calcium nickel silicide CaNiSi2 (Cmcm, no. 63) / HISS / calculated E_gap: 0.00 eV
Ni5AsTe2, phosphorus replacing arsenic in a sheet, site fraction 1/4 / PBEsol / substitution energy E_sub: -0.80 eV
ordered PbS0.625Se0.125Te0.25 (P2/m, no. 10) / r2SCAN / calculated largest energy gap near the Fermi level: 0.490 eV / calculated energy gap between occupied and unoccupied states: 0.490 eV
RbBS2 (R-3c, no. 167), (10-10)-oriented surface, 7.6 Å thick / r2SCAN / electron affinity χ: 1.64 eV